Calculated properties

Cd2ZnMgTe4 [Cm], (010) in-plane biaxial strain of +3%, no out-of-plane cell relaxation
functional: HSE
computed bandgap: 1.64 eV

ScGe2BiSe5 [P3m1]
functional: r²SCAN
computed bandgap: 0.00 eV

Zr4YO9 [P1], under 7.5 GPa pressure
functional: vdW-DF-C09
computed bandgap: 0.00 eV

MoIrRuNb [Pmmm]
functional: sX-LDA
computed bandgap: 0.00 eV